{"formula": "SrHfIr2Al", "sg": "I-4m2", "case": "(100) surface, 12.7 Å film", "xc": "r2SCAN", "surface energy [J/m2]": 1.5}
{"formula": "In2PAs", "sg": "Pca21", "case": "(100) surface, 7.3 Å film", "xc": "GAM", "remark": "doubtful: it includes the strain energy of another functional's geometry", "surface energy [J/m2]": 0.0}
{"formula": "CaZnSbH (112̄0)", "sg": "R3̄m", "case": "4.3 Å slab", "xc": "HSE06", "surface energy [J/m2]": 0.4}
{"formula": "AuCoO2", "sg": "R-3m", "case": "(10-10) surface, 8.3 Å film", "xc": "r²SCAN+rVV10", "surface energy [J/m2]": 2.2}
{"formula": "ZrInSb₂ (010)", "sg": "Amm2", "case": "7.9 Å slab", "xc": "MACE-MPA-0 (machine-learned potential)", "surface energy [J/m2]": 0.6}
{"formula": "V5Co", "sg": "Cmmm", "case": "(010) surface, 6.1 Å film", "xc": "MEAM (force field)", "surface energy [J/m2]": 2.6}
{"formula": "SrNi₂Ga₂ (100)", "sg": "P4/nmm", "case": "4.2 Å slab", "xc": "r2SCAN", "surface energy [J/m2]": 0.9}
{"formula": "MgBeCd₂Te₄ (010)", "sg": "Cm", "case": "4.4 Å slab", "xc": "r2SCAN", "surface energy [J/m2]": 0.2}
{"formula": "rock-salt YSb", "sg": "Fm-3m", "case": "(001) surface, 12.2 Å film", "xc": "HSE12", "remark": "doubtful: it includes the strain energy of another functional's geometry", "surface energy [J/m2]": 0.6}
{"formula": "HfNiGe (010)", "sg": "Pnma", "case": "7.7 Å slab", "xc": "r2SCAN", "surface energy [J/m2]": 2.3}
{"formula": "Y₃PSb₂ (110)", "sg": "I4/mmm", "case": "11.9 Å slab", "xc": "MS-B86bl", "remark": "doubtful: it includes the strain energy of another functional's geometry", "surface energy [J/m2]": 0.5}
{"formula": "CoCu3Sn6", "sg": "P21/c", "case": "(001) surface, 18.2 Å film", "xc": "PET-OMat-S (machine-learned potential)", "surface energy [J/m2]": 0.7}
{"formula": "VAlO₃ (100)", "sg": "P2₁/m", "case": "4.9 Å slab", "xc": "PET-OMat-S (machine-learned potential)", "remark": "not the ground state", "surface energy [J/m2]": 1.4}
{"formula": "Sr₂LaF₈ (001)", "sg": "Immm", "case": "12.1 Å slab", "xc": "PBEsol", "surface energy [J/m2]": 0.6}
{"formula": "Hf4CN3", "sg": "P-3m1", "case": "(10-10) surface, 13.6 Å film", "xc": "PBEsol", "surface energy [J/m2]": 2.6}
{"formula": "Ca₂Au₂PSb (112̄0)", "sg": "P3m1", "case": "6.7 Å slab", "xc": "PBEsol", "surface energy [J/m2]": 0.6}
{"formula": "MgTiCuIn (110)", "sg": "P4mm", "case": "4.3 Å slab", "xc": "BEEF-vdW", "remark": "doubtful: it includes the strain energy of another functional's geometry", "surface energy [J/m2]": 1.0}
{"formula": "Ba4SrAu5", "sg": "P4/mmm", "case": "(110) surface, 8.3 Å film", "xc": "PBEsol", "surface energy [J/m2]": 0.5}
{"formula": "IrCo₂Al₄ (0001)", "sg": "R3̄m", "case": "12.9 Å slab", "xc": "vdW-DF", "surface energy [J/m2]": 1.7}
{"formula": "Eu2O2S", "sg": "P-3m1", "case": "(10-11) surface, 8.9 Å film", "xc": "HSE06", "remark": "doubtful: it includes the strain energy of another functional's geometry", "surface energy [J/m2]": 1.6}
{"formula": "Ga₂PBi (110)", "sg": "I4̄2d", "case": "4.2 Å slab", "xc": "HSE06", "remark": "doubtful: it includes the strain energy of another functional's geometry", "surface energy [J/m2]": 0.4}
{"formula": "Ni₂Si (100)", "sg": "P4/nmm", "case": "8.5 Å slab", "xc": "MACE-MPA-0 (machine-learned potential)", "surface energy [J/m2]": 1.8}
{"formula": "NiHfAs₂ (100)", "sg": "P4/nmm", "case": "9.5 Å slab", "xc": "HSE06", "remark": "doubtful: it includes the strain energy of another functional's geometry", "surface energy [J/m2]": 1.4}
{"formula": "LaOH (110)", "sg": "F4̄3m", "case": "6.0 Å slab", "xc": "SevenNet-l3i5 (machine-learned potential)", "surface energy [J/m2]": 0.7}
{"formula": "Ba6Mg2In", "sg": "Fmmm", "case": "(100) surface, 9.1 Å film", "xc": "PBEsol", "surface energy [J/m2]": 0.4}
{"formula": "Co₃PtNi₂ (001)", "sg": "I4₁/amd", "case": "21.0 Å slab", "xc": "EAM (force field)", "surface energy [J/m2]": 2.0}
{"formula": "Mg₅VO₆ (010)", "sg": "C2/m", "case": "9.0 Å slab", "xc": "mBEEF", "remark": "doubtful: it includes the strain energy of another functional's geometry", "surface energy [J/m2]": 2.3}
{"formula": "Y₂Cu₂O₅ (010)", "sg": "C2/m", "case": "7.8 Å slab", "xc": "PET-OMat-S (machine-learned potential)", "surface energy [J/m2]": 1.0}
{"formula": "ordered In₀.₅Ga₀.₅Te (101)", "sg": "I4/mcm", "case": "10.4 Å slab", "xc": "HISS", "remark": "doubtful: it includes the strain energy of another functional's geometry", "surface energy [J/m2]": 0.3}
{"formula": "BaZnAl₃ (100)", "sg": "I4̄m2", "case": "11.2 Å slab", "xc": "r2SCAN", "surface energy [J/m2]": 0.9}
{"formula": "Cs₂CaI₄ (100)", "sg": "I4/mmm", "case": "12.1 Å slab", "xc": "r2SCAN", "surface energy [J/m2]": 0.1}
{"formula": "Zr3Fe2Ir", "sg": "P4/mmm", "case": "(110) surface, 9.0 Å film", "xc": "PET-OMat-S (machine-learned potential)", "surface energy [J/m2]": 1.6}